First-principles data

When the nickel interstitial in 4H-SiC (in its lowest form at each charge) is calculated with r2SCAN (remark: not checked against measurements), the charge-state transition level (+1/0) referenced to the VBM is 0.24 eV, the linear pressure coefficient of ε(+1/0) − E_VBM is -4 meV/GPa and the linear pressure coefficient of E_CBM − ε(+1/0) is 6 meV/GPa. We ran DD-r2SCAN on Ag on Hf's site in monoclinic HfO2 in P21/c (in its lowest form at each charge) (remark: not checked against measurements) and found that its charge-state transition level (-2/-3) referenced to the VBM is 3.47 eV, its linear pressure coefficient of ε(-2/-3) − E_VBM is 39 meV/GPa and its linear pressure coefficient of E_CBM − ε(-2/-3) is -32 meV/GPa. When a cadmium-for-silicon substitution in beta-Si₃N₄ in P6₃/m, no. 176 (in its lowest form at each charge) is calculated with HSE06 (remark: the spin is unsure; not checked against measurements), the charge-state transition level (0/-1) referenced to the VBM is 0.71 eV, the linear pressure coefficient of ε(0/-1) − E_VBM is 0 meV/GPa and the linear pressure coefficient of E_CBM − ε(0/-1) is 14 meV/GPa. We ran r2SCAN+rVV10 with HSE06 band edges on a tin-for-molybdenum substitution in rhombohedral MoS₂ and found that its charge-state transition level (-1/-2) referenced to the VBM is 0.92 eV and its charge-state transition level (-1/-2) under the CBM is 0.51 eV. When the scandium interstitial in Si (in its lowest form at each charge) is calculated with DD-r2SCAN (remark: the spin is unsure), the charge-state transition level (+1/0) referenced to the VBM is 0.85 eV, the linear pressure coefficient of ε(+1/0) − E_VBM is -17 meV/GPa and the linear pressure coefficient of E_CBM − ε(+1/0) is 0 meV/GPa. Measurements on Si (Fd-3m) find a defect level below the conduction band of 0.21 eV (for Sc, donor, interstitial, DLTS). We ran r2SCAN on interstitial oxygen in amorphous InGaZnO₄ quenched at 270 K/ps (at a site where it rests at charge 0 as a peroxide ion, with O bonded to In at 2.18 Å, In at 2.21 Å, and O bonded to In at 2.11 Å) (remark: a learned potential made the glass; not checked against measurements, and a related check on crystals missed; one site in one model) and found that its charge-state transition level (0/-2) referenced to the VBM is 0.75 eV. When a silicon-for-nitrogen substitution in GaN (net spin 1 μB at charge +2 and 2 μB at charge +1, in a metastable form at charge +1) is calculated with r2SCAN (remark: it has rearranged away from the named sites; one charge is never the lowest (negative U); the same atoms are lower as another defect; this method missed its lab check), the charge-state transition level (+2/+1) referenced to the VBM is 1.77 eV and the charge-state transition level (+2/+1) under the CBM is 0.59 eV. In the lab, GaN (P63mc) shows a defect level below the conduction band of 29 meV (for Si, donor, from zero-field 1s-2p transition energy taken as 3/4 of binding energy, magneto-optical 1s-2p+ absorption). We ran r2SCAN+rVV10 with HSE06 band edges on the silicon interstitial in h-BN (remark: a lower state may be missing; the host's gap may be too narrow) and found that its charge-state transition level (+1/0) referenced to the VBM is 2.58 eV, its charge-state transition level (+1/0) under the CBM is 2.93 eV, its charge-state transition level (0/-1) referenced to the VBM is 4.00 eV, its charge-state transition level (0/-1) under the CBM is 1.51 eV, its charge-state transition level (-1/-2) referenced to the VBM is 4.86 eV and its charge-state transition level (-1/-2) under the CBM is 0.66 eV. We ran HSE06 on the platinum interstitial in ferroelectric orthorhombic ZrO₂ (remark: a lower state may be missing; the guest may have taken a host atom's site; spin-orbit coupling matters here, and is left out; less sure for a partly filled d or f shell; the host's gap may be too narrow; this method missed its lab check) and found that its charge-state transition level (0/-2) referenced to the VBM is 3.79 eV and its charge-state transition level (0/-2) under the CBM is 1.74 eV.